Crystal	System	Theory	Remark	Result
the reaction HfH(NH2)Cl2* → HfH(NH2)Cl* + Cl* on Hf/N-terminated HfN(100)	-	r2SCAN+rVV10//rev-vdW-DF2	this method puts whole depositions too far uphill	reaction energy at infinite separation of the adsorbed species 0.66 eV
adsorbate-free GaP(110)	etch step SF4(g) → F (on 1 Ga) + SF3 (on 1 P) (SF4 breaking its S-F bond), 1.25 nm² cell	ωB97M-V//r2SCAN+rVV10	not checked against measurements	reaction energy with the separated reactants as the zero of energy -0.70 eV